Computed values

An O atom (bonded to 1 In, 2 Ga and 1 Zn; 3.48 Å from the defect) at an O vacancy holding two H (charge 0; as two H on metals; the missing O was bonded to 2 In and 1 Zn; nearest metals In at 2.0 Å, Zn at 2.1 Å, In at 2.1 Å, Zn at 3.6 Å and Zn at 3.6 Å) in low-density amorphous InGaZnO4 (5.53 g/cm³) was studied in HSE06 on r2SCAN geometries (remark: such values missed their lab check; a learned potential made the glass), where its quadrupole coupling C_Q of ¹⁷O equals -1.49 MHz.
Within ωB97M-V//r2SCAN+rVV10, NMe3 adsorbed on dried amorphous SiO2, with strained, exposed Si and 1.4 free OH per nm² (coverage 0.69 per nm², intact) (remark: the same calculation in r2SCAN+rVV10 missed its lab check; one small patch, and a learned potential made the glass; the surface is metastable, as it has a lower form) is found to have an adsorption energy (negative if bound) of -1.87 eV.